{"compound": "CaIn2TiO6", "space_group": "R3", "system": "neutral Ca interstitial, 40-atom cell", "method": "HSE", "remark": "doubtful: the moment doesn't fit the electron count, so bands are partly filled on this k-mesh", "calculated widest gap near the Fermi level [eV]": 2.861, "calculated gap between filled and empty levels [eV]": 0.000, "net spin moment of the cell [μB]": 1.75, "largest spin moment on one atom [μB]": 0.845}
{"compound": "Ta₂NbWC₃", "space_group": "R3m", "system": "(112̄0) surface, 4.6 Å thick film", "method": "r²SCAN", "surface energy [J/m²]": 3.2}
{"compound": "LaBrI₂", "system": "two-dimensional (2D) nanosheet", "method": "HISS", "calculated widest gap near the Fermi level [eV]": 3.956, "calculated gap between filled and empty levels [eV]": 3.956}
{"compound": "RuPtNiAl3", "space_group": "P4mm", "system": "Zn substituting for Pt, 1 in 4", "method": "PET-OMat-S (machine-learned potential)", "substitution energy [eV]": 2.0}
{"compound": "Zn4SbP3I4", "space_group": "Cm", "method": "rev-vdW-DF2", "mean distance from Sb to its 4 nearest neighbours [Å]": 2.624, "mean distance from P to its 4 nearest neighbours [Å]": 2.394}
{"compound": "Sc₃In₃Ga₂N₈", "space_group": "P2/m", "system": "Va_In⁰ (site 2 of 2), vs. pure elements, 32 atoms/cell", "method": "GGA-PBEsol", "remark": "doubtful", "defect formation energy [eV]": 3.6}
{"compound": "3C-GeC", "method": "GFN1-xTB (tight binding)", "elastic Debye temperature [K]": 623.0}
{"compound": "RhNi3", "space_group": "I4/mmm", "system": "(100) surface, 7.1 Å film", "method": "optB86b-vdW", "calculated band gap [eV]": 0.0}
{"compound": "β-FeSi₂", "system": "Cr_Fe (site 2 of 2), substituted fraction x = 1/8", "method": "LDA", "remark": "doubtful: it includes the strain energy of another functional's geometry", "substitution energy [eV]": 1.7}
{"compound": "Ba2YS3", "space_group": "C2/m", "system": "(010) surface, 6.3 Å film", "method": "SevenNet-l3i5 (machine-learned potential)", "surface energy [J/m²]": 0.7}
{"compound": "USb", "space_group": "Fm3̄m", "method": "LDA", "density of states within about 0.2 eV of the Fermi level [states/eV per atom]": 4.068, "mean Fermi velocity [10⁵ m/s]": 0.878, "spin polarisation near the Fermi level [%]": 83.87, "largest spin moment on one atom [μB]": 2.140, "experiment": "ordered moment = 2.73 μB (for U)"}
{"compound": "TaMo3Se8", "space_group": "Pm", "method": "r²SCAN", "density of states within about 0.4 eV of the Fermi level [states/eV per atom]": 0.308}
{"compound": "PdBiAs", "space_group": "P2₁3", "system": "(001) surface, 9.5 Å thick film", "method": "HSE", "work function [eV]": 4.5}
{"compound": "In₄AlP₄Sb", "space_group": "I4̄m2", "system": "(100) surface, 4.2 Å thick film", "method": "MS0", "ionization potential [eV]": 4.6}
{"compound": "Ti3MoAl2", "space_group": "P-3m1", "system": "(10-10) surface, 11.6 Å film", "method": "EAM (force field)", "surface energy [J/m²]": 1.3}
{"compound": "Ag₃Cu", "space_group": "P4/mmm", "method": "GGA-PBEsol", "energy of formation [eV per atom]": 0.1}
{"compound": "RhIn₂", "space_group": "P6̄2m", "system": "(101̄0) surface, 12.8 Å thick film", "method": "HISS", "remark": "doubtful: it includes the strain energy of another functional's geometry", "surface energy [J/m²]": 1.1}
{"compound": "Y₄Sc₃InN₈", "space_group": "R3m", "system": "Va_N⁰ (site 5 of 8), periodic cell with 48 atoms", "method": "HSE", "calculated widest gap near the Fermi level [eV]": 0.992, "calculated gap between filled and empty levels [eV]": 0.000}
{"compound": "V2ZnN", "space_group": "P63/mmc", "method": "GGA-PBEsol", "density of states within about 0.2 eV of the Fermi level [states/eV per atom]": 0.668, "shear modulus (Hill average) [GPa]": 117.2, "Young's modulus (Hill average) [GPa]": 290.0, "elastic constant C11 [GPa]": 356.3, "elastic constant C12 [GPa]": 78.67, "elastic constant C13 [GPa]": 122.4}
{"compound": "Ca₃Pd₄Sn₂", "space_group": "C2/m", "system": "Ga_Sn, substituted fraction x = 1/8", "method": "r²SCAN", "lattice constant a [Å]": 10.36, "lattice constant b [Å]": 4.508, "lattice constant c [Å]": 8.744, "mean distance from the doped site to its 5 nearest neighbours [Å]": 2.580, "change in volume per atom [%]": -0.926}
{"compound": "Hf₃S₂Te₄", "space_group": "P3m1", "system": "I_Te (site 1 of 4), substituted fraction x = 1/16", "method": "r²SCAN+D3(BJ)", "substitution energy [eV]": -0.3}
{"compound": "Pt9Pd2Sb", "space_group": "P4/mmm", "system": "Ag substituting for Pd, 1 in 8", "method": "r²SCAN", "substitution energy [eV]": 0.1}
{"compound": "NbMo₁₇C₉", "space_group": "Cm", "method": "r²SCAN-L", "density of states within about 0.4 eV of the Fermi level [states/eV per atom]": 0.642}
{"compound": "Ba₃Ga₂Ge₂", "space_group": "Immm", "system": "Sn_Ga, substituted fraction x = 1/10", "method": "GGA-PBEsol", "density of states within about 0.4 eV of the Fermi level [states/eV per atom]": 0.464}